HSE06 run on Hf3Se8Zr [P1, no. 1] (remark: doubtful: it includes the strain energy of another functional's geometry) finished: energy of mixing ΔE_mix (reference states: ZrSe2 and HfSe2, both in space group Pca21) = -0.020 meV per atom